{"compound": "Li2Ga2Al", "space_group": "R-3m", "method": "DFT (r2SCAN)", "volume [Å³/atom]": 16.0}
{"compound": "TlLaCd2Se4", "space_group": "P-3m1", "method": "r2SCAN+rVV10", "density-of-states mass of the electrons [mₑ]": 0.19, "electron mass in the lightest direction [mₑ]": 0.14, "electron mass in the heaviest direction [mₑ]": 0.40, "electrons' distance to the next band at their edge [eV]": 1.69, "density-of-states mass of the holes [mₑ]": 2.87, "hole mass in the lightest direction [mₑ]": 0.65}
{"compound": "LuOBr", "space_group": "P4/nmm", "method": "DFT (r2SCAN)", "highest vibration at Γ, without the longitudinal shift [cm⁻¹]": 579, "strongest Raman line between 120 and 400 cm⁻¹ [cm⁻¹]": 121, "scattering efficiency of the strongest Raman line between 120 and 400 cm⁻¹ [10⁻⁹ per cm and steradian]": 182.1, "scattering efficiency of all the Raman lines between 120 and 400 cm⁻¹, longitudinal ones aside [10⁻⁹ per cm and steradian]": 236.1, "share of the strongest Raman line between 120 and 400 cm⁻¹ in the spectrum's area [%]": 70}
{"compound": "LiSrBi2Br", "space_group": "Cmcm", "method": "r2SCAN+rVV10", "density [g/cm³]": 6.59, "energy above competing phases [meV/atom]": 99, "cohesive energy [eV/atom]": 3.06, "states at Fermi level [per eV per atom]": 0.28}